Simulation summary

| crystal | symmetry | system | theory | remark | result |
|---|---|---|---|---|---|
| columbite-type ZnV2O6 | - | interstitial Zn, at the chemical potential limit most favorable to the defect | r²SCAN with HSE06 band edges | - | formation energy with Fermi level at valence band top (charge +1) 0.28 eV |
| RbBr2Cl | R3m | - | r²SCAN+rVV10 shifted to the HSE06 gap | - | Abbe number 14 |
| Ba3CdTa2O9 | P-3m1 | Cd vacancy | r²SCAN with HSE06 band edges | further charges may be stable | transition level above valence band (+2/-2) 1.19 eV; transition level below conduction band (+2/-2) 3.90 eV |
| BiIn3S6 | P21/m | electrons | HSE06 with spin–orbit coupling | - | Seebeck coefficient at 300 K (doping 1e+21 per cm³) -18 μV/K |
| Ca5Ga3 | I4/mcm | - | DFT-r2SCAN | - | percent change of axes for 1 percent of volume (a) 0.30; percent change of axes for 1 percent of volume (c) 0.40 |
| SrGeSe2 | Pmc2_1 | - | r²SCAN+rVV10 and r²SCAN | - | electron polaron mass 0.45 m_e; hole polaron mass 0.57 m_e |
| TbCrO4 | I4122 | - | r²SCAN+U | - | rms displacement along one axis at 298 K (Tb) 0.068 Å; rms displacement along one axis at 298 K (Cr) 0.066 Å; rms displacement along one axis at 298 K (O) 0.095 Å |
| YScAg | I4mm | - | DFT-r2SCAN | - | electrons outside the atoms per formula unit 0.20 |
| LaSc(BO3)2 | R-3 | n-type conduction | HSE06 with spin–orbit coupling | - | Seebeck coefficient at 600 K (doping 1e+18 per cm³) -740 μV/K; Seebeck coefficient at 600 K (doping 1e+19 per cm³) -542 μV/K; Seebeck coefficient at 600 K (doping 1e+20 per cm³) -345 μV/K; Seebeck coefficient at 600 K (doping 1e+21 per cm³) -157 μV/K |
| Rb8Br3Cl4 | C2/m | - | r²SCAN+rVV10 | - | mean electron effective mass 0.79 electron masses |
| PbTi2O6 | C2/m | mobile holes (h⁺) | HSE06 with spin–orbit coupling | - | highest power factor over relaxation time (300 K) 22 ×10¹⁰ W/(m K² s); highest power factor over relaxation time (600 K) 46 ×10¹⁰ W/(m K² s); highest power factor over relaxation time (900 K) 62 ×10¹⁰ W/(m K² s) |
| Na5OsO6 | C2/m | 189Os Mössbauer effect | DFT-r2SCAN | - | quadrupole coupling (Os) 9.97 mm/s; field gradient Vzz (Os) 14.0 ×10²¹ V/m²; field gradient's asymmetry (Os) 0.11 |